DFT results

Within PBE, Ag6AlBi (space group Pmm2) (+0.75% uniaxial strain along [010]) is found to have an a-axis length of 4.702 angstrom, a cell parameter along the b axis of 6.577 angstrom, a c of 4.994 angstrom, a density of 9.496 g/cm3, a ⟨dNN⟩ of 2.880 angstrom and a minimum first-shell coordination distance d_min of Al of 2.864 angstrom.

Within PBEsol, Ta3SbO10 (space group Pm) (-1.6% uniaxial strain along [100]) is found to have an a-axis length of 5.200 angstrom, a cell parameter along the b axis of 3.534 angstrom, a c of 12.47 angstrom, a density of 5.977 g/cm3, a ⟨dNN⟩ of 1.881 angstrom and a minimum first-shell coordination distance d_min of O of 1.823 angstrom.